Simulation summary

cesium nickel scandium fluoride CsNiScF6 (Imma)
functional: r2SCAN+U
mean atomic volume: 16.5 Å^3/atom

Ca-Sc-Zn compound CaScZn4 (Pmmm)
functional: DFT (r2SCAN)
mean atomic volume: 18.8 Å^3/atom

calcium manganese platinum germanide Ca2MnPt3Ge4 (P-4m2)
functional: DFT (r2SCAN)
mean atomic volume: 18.8 Å^3/atom

FrLiCu2Cl4 (I222)
functional: r2SCAN+rVV10
mean atomic volume: 27.7 Å^3/atom

MgPtZn2 (I4/mmm)
functional: DFT (r2SCAN)
mean atomic volume: 14.7 Å^3/atom

barium iridium antimonide Ba6IrSb2 (P2_1/c)
functional: r2SCAN+rVV10
mean atomic volume: 43.8 Å^3/atom

CsEuTe3O8 (P-1)
functional: DFT (r2SCAN)
mean atomic volume: 18.1 Å^3/atom

NpCs3Sb2Te6 (C2/m)
functional: r2SCAN+rVV10
mean atomic volume: 39.7 Å^3/atom